Computed values

gas-phase reaction Hf(CH3O)(MeCp)2(CH3) + Si(NH2)4 → Hf(NHSi(NH2)3)(CH3O)(MeCp)(CH3) + MeCpH, second reactant: a molecular model of an amino group; surface modeled: silicon nitride; MeCpH: 1-methylcyclopentadiene / ωB97X-D3(BJ) / Hf-C distance (reacting bond in the first reactant) 2.50 Å / Hf-C Mayer bond order (reacting bond in the first reactant) 1.63 / Hirshfeld charge on the Hf in the first reactant 0.56 e / H-N distance (reacting bond in the second reactant) 1.01 Å / H-N Mayer bond order (reacting bond in the second reactant) 0.95
Sn solute at the bcc Mo Σ5 (001) twist grain boundary, replacing Mo at the most compressed boundary site, coverage of one solute atom per 0.99 nm² / r²SCAN (remark: this method missed its lab check) / segregation energy from a substitutional site in bulk Mo (negative if bound) -0.22 eV
amorphous InGaZnO4 (cooled at 3 K/ps), O atom (bonded to 1 In, 1 Ga and 2 Zn; 2.90 Å from the defect) at an O vacancy holding two H (charge 0; as two H on metals; the missing O was bonded to 2 In, 1 Ga and 1 Zn; nearest metals Ga at 1.7 Å, Zn at 2.0 Å, In at 2.2 Å, In at 2.6 Å and Zn at 3.3 Å) / HSE06 on r2SCAN geometries (remark: such values missed their lab check; a learned potential made the glass) / quadrupole coupling C_Q of ¹⁷O 2.33 MHz
Si(100)-(2×1):H with one H on each dimer atom, etch step (*Si)2(*SiH)SiH + Br2(g) → (*Si)2(*SiH)SiBr + HBr(g) (Br2 replacing H), surface unit cell of 1.18 nm² / r2SCAN+rVV10 / zero-point correction to the adsorption energy before reaction 0.01 eV
reaction cyclo[CCCHCHCH]* → CCHCHCHC* on Mo/Si-terminated tetragonal MoSi2(110) / harmonic transition-state theory on r2SCAN+rVV10//rev-vdW-DF2 (remark: the same calculation in rev-vdW-DF2 missed its lab check on barriers; a much lower path may exist) / log10 of the forward rate constant in s⁻¹ (200 °C) -7.3 / log10 of the forward rate constant in s⁻¹ (300 °C) -3.4 / log10 of the forward rate constant in s⁻¹ (400 °C) -0.7 / log10 of the backward rate constant in s⁻¹ (300 °C) -0.8
clean α-Al₂O₃(0001) surface, ligand transfer O* + MoF6 → O-MoF5* + F*, which hands F to a top Al atom (originally bonded to 3 O), surface unit cell of 1.37 nm² / r2SCAN+rVV10 / Bader charge of the reacting O atom at the transition state -1.71 e / Bader charge of the reacting Al atom at the transition state 2.59 e / Bader charge of the reacting Mo atom at the transition state 3.10 e / Bader charge of the reacting F atom at the transition state -0.87 e
m-ZrO₂, interstitial Ar / G0W0 from r2SCAN + r2SCAN relaxation energies (remark: the carriers may be the host's own; a lower state may be missing; the host's gap may be too narrow; the carriers probably lie mostly on the host's atoms; not converged with the cell's size; not checked against measurements) / transition level above valence band (+2/0) 1.67 eV / transition level above valence band (0/-1) 5.15 eV
amorphous Si3N4 with 4.3 NH2 and 4.3 NH per nm², reaction [C2H3O2]* + WF6 → F* + [C2H3O2]WF5 at a full inhibitor layer of acetic acid (bound by AcOH + NH2* → C2H3O2* + NH3; 4.3 per nm²), less one molecule per cell,, 1.16 nm² cell / r2SCAN+rVV10 (remark: not checked against measurements; a higher saddle may lie on the way; an unconfirmed saddle; its edge-sharing tetrahedra may be unusually reactive; one patch of a glass that a learned potential made; the slab has a lower form) / transition-state energy (relative to the separated reactants) 0.81 eV / activation barrier (from the adsorbed state) 1.65 eV
sigma-3 asymmetric tilt grain boundary (552)/(112) with tilt axis [1-10] in fcc Cu / r2SCAN + Landauer transport (remark: this method missed its lab check) / specific resistance 0.0950 fΩ m² / mean electron reflection probability (incident from the (552) grain) 10.7 % / mean electron reflection probability (incident from the (112) grain) 8.86 % / Landauer conductance per area 1.027 ×10¹⁵ S/m²
the reaction NH3* + F* → NH2* + HF* on Si-terminated C54-TiSi2(111) / RPBE//rev-vdW-DF2 (remark: not checked against measurements) / reaction energy (each species adsorbed separately) 0.85 eV
a single Ru adatom on Ru(0001) with Si in a quarter of its top layer / GGA-PBEsol (remark: the added element's arrangement is assumed) / distance to the nearest Si atom (at its lowest site) 2.26 Å / height above the clean surface's outermost atom (at its lowest site) 1.45 Å / Bader charge (at its lowest site) -0.42 e / magnitude of its Hirshfeld spin moment (at its lowest site) 0.00 μB
amorphous SiBCN containing 8 atomic percent hydrogen (modeled as Si₂₈B₂₄N₅₄C₈H₁₀), one CO molecule / transition-state theory on r2SCAN+rVV10 (remark: not checked against measurements; the glass is a bond-switching model; may hold only below about 10^4 Pa; for the intact gas, which may also react with the glass; may be too low, as a cell with no path isn't counted; uncertain by an order of magnitude or more; a real film may be far more permeable) / log10 of the permeability in mol/(m s Pa) (dilute gas, 25 °C, median over 4 cells) -32.4
amorphous indium gallium zinc oxide with an atomic ratio of In:Ga:Zn = 3:1:1, In atom (bonded to 5 O; to 6 O without the defect; 2.99 Å from the defect) at interstitial H (charge -1; as a hydroxyl; nearest metals Ga at 2.3 Å, In at 2.5 Å, In at 2.5 Å, In at 2.8 Å and Ga at 2.9 Å) / r²SCAN (remark: such values missed their lab check, which had only other elements; a learned potential made the glass; it may ionize in a larger cell; metals trap two of the electrons, and in HSE06 such forms are almost never as stable as charge +1; includes a lasting rearrangement of the glass) / quadrupole coupling C_Q of ¹¹⁵In 298 MHz / field-gradient asymmetry η 0.27
gaseous CH3NC(CH3)N / ωB97M-V//ωB97X-D3(BJ) (remark: not checked against measurements) / adiabatic ionization energy (the cation is rearranged) 6.65 eV
one platinum atom adsorbed on the bare (001) face of β-phase Mo₂N / rev-vdW-DF2 / distance to the nearest Mo atom (at the easiest hop's saddle) 2.39 Å / height above the clean surface's outermost atom (at the easiest hop's saddle) 1.90 Å / Bader charge (at the easiest hop's saddle) -0.60 e / magnitude of its Hirshfeld spin moment (at the easiest hop's saddle) 0.00 μB
α-cristobalite SiO₂(101) with a single-silanol density of 4.9 nm⁻², gain peak (mostly the O-H stretch of weakly hydrogen-bonded OH bonded to Si; the lower in wavenumber of 2 such) in the infrared difference spectrum (after less before, reacting groups only, field normal to the surface, 20 cm-1 line width) of the step Hf-O-H* + ZrCl4 → Hf-O-ZrCl3* + HCl (earlier: HfCl4 binds at O-H and loses Cl as HCl, then H2O replaces the grafted group's Cl with OH, releasing HCl (three times)), 1.6 nm² supercell / r2SCAN+rVV10 (remark: not checked against measurements; the product may have lower forms) / infrared intensity gained (per cell, as that of one line of the same height) 170 km/mol
the gas-phase oxidative addition IrCl(CO)2 + NH3 → IrH(NH2)Cl(CO)2 / ωB97M-V//ωB97X-D3(BJ) / Eckart tunneling factor at the highest transition state (100 °C) 2 / Eckart tunneling factor at the highest transition state (200 °C) 1.5 / Eckart tunneling factor at the highest transition state (300 °C) 1.4 / Eckart tunneling factor at the highest transition state (400 °C) 1.2
monoclinic (P21/c) HfO2 with N on 1.56% of the anion sites and F on 1.56% of the anion sites, variable-cell relaxation to zero stress, Hf₃₂O₆₂NF supercell / HSE (remark: not checked against measurements) / calculated band gap (counting any defect levels) 5.43 eV
reaction Rh(acac)3* → Rh(CH3C(O)CC(CH3)O)(acac)2* + H* on Al/Rh-terminated RhAl(110), acac: acetylacetonate / harmonic transition-state theory on optB88-vdW//rev-vdW-DF2 (remark: the same calculation in rev-vdW-DF2 missed its lab check on barriers; the surface itself rearranges; close to its periodic image, so may depend on the cell's size) / log10 of the backward rate constant in s⁻¹ (300 °C, per site at unit coverages) -14.6
SrAu3Al2 (Pnma), r2SCAN structure, axes b < c < a / LAK / ballistic conductance per area (across the (001) plane) 0.330 ×10¹⁵ S/m² / ballistic conductance per area (across the (100) plane) 0.299 ×10¹⁵ S/m² / ballistic conductance per area (across the (010) plane) 0.355 ×10¹⁵ S/m² / ballistic conductance per area (across the (110) plane) 0.346 ×10¹⁵ S/m² / ballistic conductance per area (across the (101) plane) 0.319 ×10¹⁵ S/m² / ballistic conductance per area (across the (011) plane) 0.351 ×10¹⁵ S/m²
gas-phase abstraction from GeCl₂ by atomic hydrogen to form GeCl and HCl / PBE0-D3(BJ)//ωB97X-D3(BJ) (remark: the same calculation in ωB97M-V missed its lab check on activation energies; the saddle lies below the separated products) / activation enthalpy at 298 K (from separated reactants, doublet path) -22.7 kJ/mol
ABC-type thermal ALD of Rh on Rh(111) (A = CpRh(η4-butadiene), B = HI, C = H₂), doses: 10 Pa for 2 s then 100 Pa for 10 s then 100 Pa for 10 s, with 5 s purges / a mean-field microkinetic model on RPBE//rev-vdW-DF2 (worse than guessing on published processes) (remark: this model missed its lab check; the precursor already loosens a ligand as it lands; the model has no sink for the precursor's carbon, so any that stays limits growth) / lowest temperature of the ALD window (scanned from 50 to 400 °C) 50 °C
a-HfO₂ with a surface OH coverage of 6.7 per nm², CF3COOH adsorbed, 1.19 nm² surface unit cell / transition-state theory on r2SCAN+rVV10 (remark: not checked against measurements; one patch of a glass that a learned potential made) / Arrhenius activation energy of molecular desorption (250 °C) 1.17 eV / log10 of the prefactor of molecular desorption in s⁻¹ (250 °C) 18.2 / log10 of the rate constant of molecular desorption in s⁻¹ (150 °C) 4.2 / log10 of the rate constant of molecular desorption in s⁻¹ (250 °C) 6.9 / log10 of the rate constant of molecular desorption in s⁻¹ (350 °C) 8.7 / log10 of the rate constant of molecular desorption in s⁻¹ (450 °C) 10.0
Ni/Si-terminated NiSi(111) with one Si atom 2.5 Å below the surface replaced by Sn, c > a > b cell setting / BEEF-vdW on rescaled rev-vdW-DF2 geometries (remark: the same calculation in rev-vdW-DF2 missed its lab check on pure metals) / substitution energy (Sn taken from solid α-Sn, Si returned to solid Si) 1.20 eV / segregation energy (from the like site 4.9 Å deep, negative if this site is favored) -0.04 eV